| Crystal | Symmetry | System | Theory | Remark | Result |
|---|---|---|---|---|---|
| SrCoHgGa2 | P4/mmm | - | DFT (LDA) | - | cell volume per atom 20.3 Å3/atom |
| Fe2Rh3Pt2Ni | Amm2 | - | PET-OMat-S (machine-learned potential) | - | bulk elastic modulus 142 GPa |
| Ba2Sb3AsP2 | P1 | - | PET-OMat-S (machine-learned potential) | - | ΔEf -0.51 eV/atom |
| G-phase MnAl12 | - | +1.5% strain along [111], no Poisson relaxation | DFT-r2SCAN | - | mean nearest-neighbor separation 2.651 Å; shortest Al–neighbor distance in the first coordination shell 2.640 Å; longest Al bond length in the first coordination shell 2.918 Å |
| Y2OsPt3Si4 | P-4m2 | - | vdW-DF-C09 | - | N(E) within ~0.2 eV of EF 0.322 states/eV per atom |
| Pb4MnSe2Te3 | I4mm | ε_biax = +1.2% in the (001) plane | DFT-HSE06 | not the ground state | unit cell dimension a 4.505 Å; c lattice constant 31.24 Å; volumetric mass density 7.462 g/cm3; mean nearest-neighbor separation 2.969 Å; shortest Mn–neighbor distance in the first coordination shell 2.639 Å; longest Mn bond length in the first coordination shell 3.193 Å |
| Ag2SnSe3 | Cmc21 | -1.5% biaxial strain in the (001) plane | DFT-HSE06 | - | calculated smallest direct gap 0.689 eV |
| Cd2InVAs4 | I-4 | ε_biax = +0.75% in the (001) plane | TM | - | calculated bandgap energy 0.00 eV |
| C10H6O6 | C2/c | under 6 GPa pressure | rVV10 | without LO-TO splitting | ω_max(Γ) 3287 1/cm |
| CsHgGaF6 | P312 | - | DFT-r2SCAN | - | cell volume per atom 19.9 Å3/atom |
| LaScOSe2 | P4/nmm | - | DFT-r2SCAN | - | calculated bandgap energy 0.32 eV |
| B2 W0.5Mo0.5 | - | ε_biax = +2% in the (001) plane | optB88-vdW | - | calculated bandgap energy 0.00 eV |